reduced-density amorphous InGaZnO4 (ρ = 5.24 g cm⁻³), In atom (bonded to 5 O at 2.09 to 2.15 Å), non-defective cell, melt-quench realization 7
functional: r²SCAN
remark: such values missed their lab check, which had only other elements; a learned potential made the glass
¹¹⁵In NQCC (C_Q): -162 MHz
quadrupole asymmetry parameter η: 0.54